Simulation summary

r2SCAN predicts that interstitial O near the Al2O3/GaAs(001) interface, the GaAs being Ga-terminated (1.4 Å into the amorphous Al2O3 from interface 2, the lower cation-terminated (001) face of GaAs against Al2O3, bonded to 1 Al + 1 O at charge 0, bonded to 1 Al + 1 Ga at charge -2) (remark: one site in one model; shallow levels aren't counted) has a charge state stable throughout the band gap of GaAs of -2 e.